Simulation summary

Within r²SCAN, rhombohedral RaSr₇Al₁₂O₂₄Se₂ (space group R3m) is found to have a total magnetic moment per atom of 0.0 Bohr magnetons per atom.
cubic Ti₄WIr₃ (space group Im3̄m) was studied in r²SCAN (remark: the magnetic order is undecided), where its total magnetic moment per atom equals 0.0 Bohr magnetons per atom.
Within the study of adsorption in HSE06+D4 (starting from r2SCAN's structures), the (100) facet of tetragonal LiGeBO₄ (space group I4̄) is found to have an OH adsorption energy (HSE06+D4) of 1.077 eV.
tetragonal Pd₃₀In₂Bi₈O (space group P4/mmm) (spin-unpolarized) was studied in r²SCAN, where its E_f equals -0.3 eV/atom.
Within r²SCAN, the (101̄4) facet of rhombohedral Pd₈Ge₂As (space group R3̄c) is found to have a specific surface energy of 1.3 J/m^2.
orthorhombic Nb₅Os (space group Cmmm) was studied in r²SCAN, where its E_f equals -0.2 eV/atom.
Within G0W0 with the Bethe-Salpeter equation (from r2SCAN), tetragonal La₂O₂Te (space group I4/mmm) is found to have a lowest zero-momentum exciton energy E_X (G0W0/BSE) of 3.68 eV and a computed E_b of the optical-gap exciton of 0.24 eV.
Within r²SCAN, the (110) facet of cubic Eu₂RuH₆ (space group Fm3̄m) is found to have a specific surface energy of 0.8 J/m^2.
cubic HfTc₂Sb (space group Fm3̄m) was studied in r2SCAN+rVV10, where its total magnetic moment per atom equals 0.0 Bohr magnetons per atom.
Within r²SCAN, triclinic YBi₇Zn₁₆V₈O₄₈ (space group P1) is found to have an E_f of -2.0 eV/atom.
monoclinic Ba₃Ti₄O₉ (space group C2) was studied in r2SCAN+U, where its total magnetic moment per atom equals 0.0 Bohr magnetons per atom.
Li2BaSe2 (space group I4/mmm) was studied in HSE06 with spin-orbit coupling, where its computed band gap equals 2.5 eV.
Within r²SCAN, tetragonal ThCu₄Zn₂ (space group I4/mmm) is found to have a theoretical density of 9.71 g/cm^3, a signed distance to the hull of all other phases (positive above) of 3 meV per atom, a crystal binding energy relative to isolated atoms of 3.72 eV/atom and a DOS(E_F) of 0.39 per eV per atom.
Within r²SCAN, the (20-21) surface of Ca3Ga3NbSi2O14 (space group P321) is found to have a specific surface energy of 1.2 J/m^2.
orthorhombic CeSb₂ (space group Cmce) was studied in r2SCAN+rVV10, where its average volume per atom equals 29 Å³/atom.
tetragonal Mg₄Hg₃Sn (space group P4/mmm) was studied in r²SCAN, where its B_0 equals 55 GPa.